When a thallium dopant on a gallium site (Tl_{Ga}) in BaSr2Ga2Al3 in P63/mmc (1 in 8) is calculated with r²SCAN+D3(BJ)-ATM, the density of states within about 0.4 eV of the Fermi energy is 0.376 states/eV per atom.

When the (001) surface plane of TaW5Mo6 in Immm (13.4 Å film) is calculated with SevenNet-l3i5 (machine-learned potential), the E_surf is 3.00 J m-2.

When LaSc2Al2 in P4/mbm is calculated with r²SCAN+D3(BJ)-ATM+SOC, the density of states within about 0.2 eV of the Fermi energy is 0.833 states/eV per atom.

When the (101) surface plane of MnGaSi in I4/mmm (8.7 Å film) is calculated with GGA-PBEsol, the magnetic moment is 0.35 μB per atom.

When neutral aluminum on the gallium site (Al_{Ga}) (site 3 of 3) in InGa3Al3Sb7 in Imm2 (28-atom cell) is calculated with HSE, the calculated widest gap in the density of states around E_F is 1.195 eV and the calculated HOMO-LUMO gap is 1.195 eV.

We ran HSE on Sr3PbGe2Se8 in C2 and found that its calculated bandgap energy is 2.43 eV.

When the (11-20) surface plane of LaNiGe in P63/mmc (6.2 Å film) is calculated with GGA-PBEsol, the work function is 3.55 eV.

When a neutral vacancy on the hydrogen sublattice (V_{H}) in HInO2 in P213 (64-atom cell, from the pure elements) is calculated with TM (remark: doubtful: it includes the strain energy of another functional's geometry), the formation energy is 2.30 eV.

When Sr4Ag3AuBi4 in P-43m is calculated with HSE, the atomic volume is 30.6 Å³ per atom.

We ran HISS on the (110) surface plane of MgC2 in P42/mnm (5.5 Å film) and found that its calculated bandgap energy is 5.12 eV.

When K6InTe4Cl in P63mc is calculated with r²SCAN, the calculated widest gap in the density of states around E_F is 2.530 eV and the calculated HOMO-LUMO gap is 2.530 eV.

When the (10-10) surface plane of FePt5 in P-62m (12.4 Å film) is calculated with MEAM (force field), the E_surf is 2.35 J m-2.